DFT results

TmNi2Be3 (space group P6/mmm); PBE; bulk modulus B_0 127 GPa
MnGeN2 (manganese germanium nitride) (space group No. 33); r2SCAN+rVV10; ρ_calc 5.50 g cm⁻³; energy above the lowest-energy combination of other phases -29 meV per atom; cohesive energy 4.74 eV atom⁻¹ [experimental value: density = 5.15 g/cm³ (MgGeN2 type, orthorhombic, hydrostatic displacement in CCl4)]
Cs2MnPdCl6 (space group P4/mmm); r2SCAN+U+rVV10; ρ_calc 4.17 g cm⁻³; energy above the lowest-energy combination of other phases 15 meV per atom; total DOS at the Fermi energy 0.08 per eV per atom
RbCrCl2 (space group No. 123); r2SCAN; enthalpy of formation -1.37 eV atom⁻¹
TlSi2BTe6 (space group No. 1); r2SCAN+rVV10; ρ_calc 5.64 g cm⁻³; energy above the lowest-energy combination of other phases 50 meV per atom; cohesive energy 3.39 eV atom⁻¹
Ag3VS4 (space group No. 215); r2SCAN+rVV10; enthalpy of formation -0.41 eV atom⁻¹
Hf3Ta2Ir3 (space group P63/mcm); PBE; net magnetic moment μ 0.00 μ_B/atom
LaGaO3 (lanthanum gallate) (space group No. 74); r2SCAN; enthalpy of formation -2.96 eV atom⁻¹
Ba2BeUO6 (space group No. 225); r2SCAN+U; enthalpy of formation -3.07 eV atom⁻¹
CsReO2F4 (space group No. 8); HSE06; calculated minimum direct band gap 4.88 eV
α-tantalum oxyphosphate, temperature: 1200; PET-MAD corrected by r2SCAN; mean α_L (300–1200 K) from MD with a DFT-corrected interatomic potential 3.5 ppm/°C; highest minus lowest linear CTE along the crystallographic axes (300 to 1200 K, molecular dynamics with a DFT-corrected force field) 4.7 ppm/°C; unsigned secant linear expansion coefficient α from 300 K to 1200 K 3.5 ppm/°C
Cs3AgS2 (space group No. 167); HSE06; calculated minimum direct band gap 3.11 eV
LuScO3 (lutetium scandate) (space group No. 161); PBE; ρ_calc 6.95 g cm⁻³; energy above the lowest-energy combination of other phases 41 meV per atom; cohesive energy 7.03 eV atom⁻¹
Ca(O2)2 (calcium superoxide) (space group No. 12); r2SCAN; V/N 12.9 Å³/atom
Li2Mg2GeO5 (space group No. 4); PBEsol; ρ_calc 3.21 g cm⁻³
Tl3BiS3 (space group R3m); r2SCAN+rVV10; V/N 27.9 Å³/atom
Li8Hg3S6 (space group No. 5); r2SCAN; ρ_calc 4.41 g cm⁻³; energy above the lowest-energy combination of other phases 38 meV per atom; cohesive energy 2.95 eV atom⁻¹
AgTaO3 (space group Pnma); HSE06; calculated minimum direct band gap 3.43 eV; ρ_calc 9.20 g cm⁻³; energy above the lowest-energy combination of other phases 9 meV per atom [experimental value: AgTaO3 (perovskite type): density = 9.244 g/cm³ (X-ray cell volume)]
TmRhIn (space group No. 189); PBE; ρ_calc 10.24 g cm⁻³; energy above the lowest-energy combination of other phases -7 meV per atom; total DOS at the Fermi energy 0.63 per eV per atom
Rb4RuO4 (space group C2/m); r2SCAN; ρ_calc 4.40 g cm⁻³; energy above the lowest-energy combination of other phases -15 meV per atom; cohesive energy 3.65 eV atom⁻¹
Ba2YCuO5 (space group Cmcm); r2SCAN; V/N 16.2 Å³/atom
PrNiSi2 (space group No. 63); PBE; V/N 17.6 Å³/atom
Ba4Cu3WO12 (space group No. 166); r2SCAN; enthalpy of formation -2.04 eV atom⁻¹
LiCo3Si2 (space group No. 164); r2SCAN; enthalpy of formation -0.40 eV atom⁻¹
Cs3Sb7 (space group No. 4); r2SCAN+rVV10; calculated band gap E_g 1.06 eV
RbFeIO6 (space group P312); r2SCAN (remark: the magnetic order is undecided); net magnetic moment μ 0.22 μ_B/atom
Ag5Zn2Fe3O10 (space group No. 12); r2SCAN; calculated band gap E_g 0.00 eV
DyCrO4 (dysprosium chromate) (space group No. 141); r2SCAN+U (remark: 4f levels left out); relative volume change on filling with lithium 6.4 %; average Li intercalation voltage 2.48 V; mean binding energy of lithium atoms occupying interstitial voids 2.48 eV atom⁻¹; lithium atoms accommodated per host formula unit 1; energy above the convex hull of competing phases when fully loaded with lithium 114 meV per atom
LaMnSiF (space group P4/nmm); r2SCAN+rVV10; largest local moment 3.59 μ_B; saturation magnetic polarisation J_s 0.00 T; absolute DOS spin polarization at E_F 0.0 %; energy of the lowest non-ferromagnetic order relative to the ferromagnetic state -274.3 meV per magnetic atom
AcCrS3 (space group No. 62); r2SCAN (remark: the magnetic order is undecided); net magnetic moment μ 0.00 μ_B/atom
Li3PrBi2 (space group No. 164); r2SCAN; ρ_calc 6.68 g cm⁻³; energy above the lowest-energy combination of other phases -25 meV per atom; total DOS at the Fermi energy 0.02 per eV per atom
Tl2TaF6 (space group F-43m); r2SCAN; largest local moment 0.14 μ_B; saturation magnetic polarisation J_s 0.04 T; absolute DOS spin polarization at E_F 99 %; energy of the lowest non-ferromagnetic order relative to the ferromagnetic state 27 meV per magnetic atom